Simulation summary

When monoclinic RbK2IBr4 [C2/c] is calculated with r²SCAN+rVV10, the bromine 4p occupation number per atom is 5.6 and the centroid of the occupied Br 4p PDOS (E_VBM = 0) is -1.54 eV.

When Sr3ZnIn [Cmcm] is calculated with DFT (r2SCAN), the bandwidth of hyperbolic dispersion is 0.00 eV and the mean imaginary part of the interband dielectric function from 800 to 2500 nm is 37.